Task: estimate the DFT (r2SCAN) result for AlSeF7 (P1) (non-spin-polarized).
Answer: atomic volume 15 Å^3/atom

Task: estimate the r2SCAN+rVV10 result for RhSiSe3Cl (C2/m).
Answer: computed minimum direct band gap 1.41 eV

Q: What does r2SCAN+rVV10 give for manganese zirconium sulfide (Mn3ZrS5) (C2/m)?
A: The computed minimum direct band gap is 1.10 eV.

Q: What does DFT (r2SCAN) give for Mn3Fe3BAs2 (P-62m)?
A: The crystallographic density Dx is 7.64 g/cm^3, the formation energy ΔEcp relative to the most competing phases is 65 meV atom⁻¹, the cohesive energy of the solid is 4.21 eV per atom and the electronic density of states at the Fermi level N(EF) is 0.25 per eV per atom.

Task: estimate the DFT (r2SCAN) result for GaSi3N5 (Pm).
Answer: formation enthalpy -1.1 eV per atom

Task: estimate the r2SCAN+rVV10 result for Ru3Bi5 intermetallic (P-1).
Answer: crystallographic density Dx 10.01 g/cm^3, formation energy ΔEcp relative to the most competing phases 57 meV atom⁻¹, cohesive energy of the solid 4.05 eV per atom and electronic density of states at the Fermi level N(EF) 0.41 per eV per atom

Task: estimate the r2SCAN+DMFT at 600 K with a fixed double counting result for copper molybdenum nitride (CuMoN2) (P63/mmc) (double counting: fixed, bands: r2scan, kelvin: 600).
Answer: magnetic-ion contribution to the states at the poorer edge of the DMFT gap (0 if there is no gap or a wide band sets it) 0.00 %

Task: estimate the r2SCAN+U result for zinc iron oxide (Zn7Fe22O40) (P1).
Answer: G-modulus 71 GPa and elastic modulus (E) 189 GPa

Q: What does DFT (r2SCAN) give for bismuth ruthenium technetium oxide (BiRuTcO6) (P312)?
A: The total magnetic moment per atom is 0.0 μ_B/atom.

Q: What does r2SCAN+DMFT at 600 K with a fixed double counting, paramagnetic give for manganese boride (Mn23B6) (Fm-3m) (double counting: fixed, bands: r2scan, kelvin: 600)?
A: The energy gap from paramagnetic DMFT is 0.0 eV, the local magnetic moment at long times in dynamical mean-field theory is 3.08 Bohr magnetons and the DMFT instantaneous local magnetic moment is 3.38 Bohr magnetons.

Task: estimate the r2SCAN+rVV10 result for Li26AgBi9 intermetallic (P63/mcm).
Answer: K0 28 GPa

Task: estimate the r2SCAN+rVV10 result for bismuth aluminum oxide (BiAl3O6) (R-3).
Answer: formation enthalpy -2.8 eV per atom

Task: estimate the r2SCAN+rVV10 result for Ni4Co3V9B18N18Cl32 (P3m1).
Answer: formation enthalpy -1.4 eV per atom

Task: estimate the DFT (r2SCAN) result for BaLa3As3S (P4/mmm).
Answer: total magnetic moment per atom 0.0 μ_B/atom

Task: estimate the r2SCAN+rVV10 result for BaIn2Ge2As2 (R3m).
Answer: total magnetic moment per atom 0.0 μ_B/atom

Task: estimate the diffusion Monte Carlo on cohesion (with LDA's fixed nodes) result for yttrium zirconium oxide (Y2ZrO5) (Pnma).
Answer: E_coh (DMC) 7.49 eV per atom